GdSnC (P4/nmm) (in the GdSnO lattice) was studied in r2SCAN, where its density of electronic states g(E) within roughly 0.2 eV on either side of the Fermi level equals 0.605 states/eV per atom and its maximum atom-resolved spin moment equals 6.897 Bohr magnetons.
Within PBEsol, TiMo3N4 (P-3m1) (remark: doubtful: the average over energy may be far from the value at the Fermi level itself, and can even change the other way) is found to have a density of electronic states g(E) within roughly 0.2 eV on either side of the Fermi level of 0.419 states/eV per atom.